Computed values

According to PBEsol, O8 Ta3 W1 (Immm, orthorhombic) (at 20 GPa) has an average DOS within approximately ±0.4 eV of the Fermi level of 0.397 states/eV per atom.